Computed values

compound & space group & system & functional & mean bond-length relaxation (d$_{relaxed}$ − d$_{ideal}$)/d$_{ideal}$ from the ideal cut [%] & largest center-to-center distance between atoms across the nanowire [Å] \\
\hline
Re & P6$_{3}$/mmc & freestanding 1.25-nm-diameter nanowire oriented along the [2-1-10] direction, 23 atoms per repeat & r2SCAN & -1.7 & 11.1 \\